crystal & space group & system & method & theoretical bandgap energy [eV] \\
\hline
F$_{2}$LaN$_{2}$V(110) & Imma, No. 74 & film 5.3 angstroms in thickness & PW91 & 1.6 \\
ordered Sr$_{2}$AlTa$_{0.5}$Nb$_{0.5}$O$_{6}$ & I4/mmm, No. 139 & - & PBE0@PBE & 3.4 \\
AlAsBBi(11$\bar{2}$0) & R3m, No. 160 & film 3.9 angstroms in thickness & LDA & 1.2 \\
AsGaNiPd(010) & Pmn2$_{1}$, No. 31 & film 11.3 angstroms in thickness & LDA & 0.0 \\
Pt$_{3}$Ti & - & film, in (111) orientation,, approximately 9 Å thick, with In on the outermost Pt sites & WC & 0.0 \\
ordered GeAs$_{0.5}$P$_{0.5}$ & - & two-dimensional crystal & RPBE & 1.6 \\
ordered SnSe$_{0.5}$Te$_{0.5}$(11$\bar{2}$0) & R$\bar{3}$m, No. 166 & film 8.7 angstroms in thickness & LAK & 1.0 \\
ordered LiSbSe$_{0.5}$S$_{1.5}$ & Pm, No. 6 & - & HSE06 & 0.3 \\